Calculated properties

Within r2SCAN, an O atom (bonded to 2 In and 2 Zn at 1.96 to 2.15 Å) in a-InGaZnO4 (low density, 5.53 g/cc) (quenched structure 6, no defects) (remark: such values missed their lab check; a learned potential made the glass; the sign means little, as η is near 1) is found to have an oxygen-17 quadrupolar coupling C_Q of -2.58 MHz and an electric field gradient asymmetry parameter of 0.99.